Pb2NiWO6 (R3)
functional: r2SCAN+U
theoretical density: 9.91 g/cc
E_compound − E_competing phases: 28 meV per atom

Y2Ni2Hg (Cmmm, orthorhombic)
functional: r2SCAN
theoretical density: 8.27 g/cc
E_compound − E_competing phases: -27 meV per atom
cohesive energy E_c: 4.09 eV atom⁻¹
Fermi-level density of states: 0.64 per eV per atom